First-principles data

Ta(CH3NCH2)(N(CH3)2)4 adsorbed on Si-terminated TaSi2(10-12) was studied in rev-vdW-DF2, where its Bader charge on the adsorbate (net) equals -0.83 e, its change in work function due to adsorption of one adsorbate per 2.04 nm² equals -1.52 eV and its upper end of the adsorbate's harmonic vibrational spectrum equals 3075 cm^-1.

Within GGA-PBEsol, polar orthorhombic (Pca21) Hf0.5Zr0.5O2 ((111) film at -2% biaxial strain, one quasi-random Hf16Zr16O64 cell, uniform polarization reversal with oxygen crossing the cation planes, through Pbcm) (remark: the same calculation in r2SCAN+rVV10 missed its lab check; real films switch at far lower fields) is found to have a homogeneous-switching coercive field from the path's steepest slope, forward of 17.7 MV/cm and an intrinsic E_c from the steepest slope of the path (backward) of 16.6 MV/cm.

Within scalar-relativistic CCSD(T), an isolated Ar⁰–Ag⁰ atom pair (b = 0 trajectory on the lowest electronic state found, as a function of relative translational energy) (remark: not checked against measurements) is found to have a classical turning point at 1 eV of 2.229 angstrom, a classical turning point at 3 eV of 1.928 angstrom, a classical turning point at 10 eV of 1.622 angstrom, a classical turning point at 30 eV of 1.347 angstrom, a classical turning point at 100 eV of 1.047 angstrom and a classical turning point at 300 eV of 0.810 angstrom.

An O atom (neighbours Ga at 1.88 Å (which has 4 O), Ga at 2.01 Å (5 O), Zn at 2.08 Å (5 O), In at 2.19 Å (6 O)) in InGaZnO4 with an amorphous structure (defect-free, melt-quenched sample 6, broadened by 1 eV, energy scale aligned to the experimental peak of ZnO) was studied in LAK with a full core hole on r2SCAN geometries (remark: not checked against measurements; a learned potential made the glass), where its σ_peak (O K-edge absorption, 1st of 3 peaks) equals 1.05 Mb, its absolute height of the 2nd of 3 peaks in the oxygen K-edge absorption spectrum equals 0.66 Mb and its O K-edge NEXAFS cross section at the 3rd of 3 maxima equals 0.57 Mb.

Sr-Hf co-doped wurtzite AlN with 8.33% Sr and 8.33% Hf on the cation sites (zero stress, one Al40Sr4Hf4N48 special quasirandom structure (SQS), single-domain) was studied in HSE06 hybrid DFT (remark: not checked against measurements), where its elastic stiffness constant C11 equals 317 GPa, its elastic stiffness constant C12 equals 134 GPa, its elastic stiffness constant C13 equals 113 GPa, its elastic stiffness constant C33 equals 293 GPa and its elastic stiffness constant C44 equals 96 GPa.

Mo [Im-3m] was studied in RPBE on rescaled r2SCAN geometries, where its bulk DOS at the Fermi level equals 0.602 states/(eV atom).

Within r2SCAN meta-GGA, V_OH defect (one H inside an O vacancy) in a-In-Ga-Zn-O with In:Ga:Zn = 2:3:1 (q = -1, H–In = 1.78 Å, nearest O at 2.49 Å from H) (remark: a learned potential made the glass; this method's wavenumbers just missed their lab check) is found to have a maximum harmonic vibrational wavenumber of H of 1579 cm^-1 and a Bader charge of the hydrogen atom of -0.43 e.

Within ωB97M-V//r2SCAN+rVV10, the reaction Al(CH3)3(g) + H* → Al(CH3)2* + CH4(g) (exchange with a surface group; the molecule's C atom bonds to the surface group's H atom, and the rest of the molecule stays on the surface) at a surface Ga atom on GaN(0001) surface with hydrogen adatoms (H on 3 of every 4 surface atoms, 1.05 nm² slab cell) (remark: not checked against measurements; other bonds change too) is found to have an E_a (relative to the path's starting point) of 2.03 eV, a saddle-point energy relative to the separated reactants of 0.60 eV and a barrier for the back reaction of the adsorbed products of 2.26 eV.

Within PBEsol + defect scattering theory, Sc on Ir's site in Ir [Fm-3m] (remark: spin-orbit coupling would change it) is found to have a specific residual resistivity (dilute limit) of 3.25 μΩ cm per at.%.

the gas-phase dissociation MgCl(NMe2)⁺ → Mg(NMe2) + Cl⁺ was studied in ωB97M-V//ωB97X-D3(BJ) (remark: not checked against measurements), where its ΔE of dissociation at 0 K equals 10.32 eV.

C on Si's site next to a vacancy of Si in β-Si3N4 [P63/m] (charge 0, spin 1, about C1 symmetry, nucleus: Si with 4 N at 1.70 to 1.84 Å, 3.02 Å from the atom with the most spin) was studied in PBEsol on HSE06 geometries (remark: the ground state is unsure; the isotropic part lacks core polarization), where its ²⁹Si a_iso equals 4.73 MHz and its axial component b of the ²⁹Si hyperfine tensor (A∥ = a + 2b) equals -0.65 MHz.

A Zn atom (bonded to 4 O; 3.29 Å from the defect) at interstitial H (charge -1; as a hydroxyl; nearest metals In at 2.3 Å, In at 2.7 Å, Zn at 2.8 Å, In at 2.8 Å and Zn at 3.0 Å) in amorphous In-Zn-O with In:Zn = 1:1 was studied in r2SCAN meta-GGA (remark: such values missed their lab check; a learned potential made the glass; it may ionize in a larger cell; metals trap two of the electrons, and in HSE06 such forms are almost never as stable as charge +1; includes a lasting rearrangement of the glass), where its electric quadrupole interaction constant C_Q(⁶⁷Zn) equals 16.4 MHz and its electric-field-gradient (EFG) asymmetry η equals 0.71.

wurtzite ZnO doped with 8.33% Be on the cation sites ((0001)-oriented film at +1% biaxial strain, single Zn44Be4O48 special quasirandom structure, monodomain) was studied in GGA-PBEsol (remark: the same calculation in r2SCAN+rVV10 missed its lab check), where its clamped-film piezoelectric coefficient d33,f along the film normal equals 6.40 pm/V.

Within PBE0-D3(BJ)//ωB97X-D3(BJ), an intermediate of the gas-phase ligand exchange Ir(CH2CHCH2)(CO)3 + Si2H6 → IrH(CO)3 + CH2CHCH2SiH2SiH3 (singlet, whose only reacting bonds are the old Ir-C and the new Ir-H) (remark: not checked against measurements) is found to have a ΔH_298 with respect to the isolated reactants of -44.6 kJ/mol.

Within r2SCAN ΔSCF on r2SCAN+rVV10 geometries, an O atom (bonded to H and C, and to Si of the surface) of intact adsorbed MeOH on bare Si(100) slab with p(2×2) dimer buckling (adsorbed at a surface density of 0.85 × 10¹⁴ per cm²) (remark: not checked against measurements) is found to have a shift in oxygen 1s binding energy from that of oxygen bonded to hydrogen and carbon in methanol vapour of 0.95 eV, an initial-state part of the O 1s shift (relative to O bonded to H and C in gaseous MeOH) of 3.99 eV and a final-state (screening) part of the O 1s shift (relative to O bonded to H and C in gaseous MeOH) of -3.04 eV.

a stack of amorphous Al2O3 on SnO(001) (heterointerface 1) was studied in TASK (remark: one small model of the interface; the same calculation in HSE06 missed its lab check), where its ΔE_V = E_V(SnO) − E_V(a-Al2O3) equals 2.58 eV and its CB offset for electrons in SnO at the barrier of amorphous Al2O3, E_C(a-Al2O3) − E_C(SnO) equals 3.11 eV.